Simulation summary

orthorhombic AuAgTe in Cmcm by PBEsol => V/N 24.5 Å^3/atom
orthorhombic NbTiN2 in Pmm2, in the unit cell of TiWN2 by r2SCAN => mean nearest-neighbour (NN) spacing 2.151 Å, average of the 6 shortest interatomic distances from the Nb site 2.177 Å
CaMnO3 in Pnma by PBE (remark: not the ground state) => V/N 10.7 Å^3/atom
hexagonal GeSi4C7 in P-6 by PBE+D3(BJ) => E_form 0.41 eV per atom
trigonal ZrTaCN in P3m1, +2.4% [1-100] uniaxial strain, lateral dimensions fixed by PBEsol => DOS near E_F (about ±0.2 eV) 0.734 states/eV per atom, average Fermi velocity 2.927 10⁵ m/s, strain energy 9.309 meV per atom, applied uniaxial stress (σ > 0 for tension) 10.91 GPa
monoclinic Al2GaP3 in Cm by GFN1-xTB (tight binding) => V/N 21.8 Å^3/atom
hexagonal Sn2Ni3Au3 in P-6m2 by PBEsol => volumetric mass density 13.22 g/cm3, lattice parameter along the a axis 5.853 Å, unit-cell edge length c 4.250 Å, average of the 12 shortest interatomic distances from the Ni site 2.815 Å
monoclinic NbLuP2I2 in Pm, biaxially strained by +1.5% in the (100) plane by PBE+D3(BJ) => lattice parameter along the a axis 6.155 Å, unit cell dimension b 3.867 Å, unit-cell edge length c 6.799 Å, volumetric mass density 5.989 g/cm3, mean nearest-neighbour (NN) spacing 2.628 Å, shortest center-to-vertex distance in the I coordination polyhedron 2.992 Å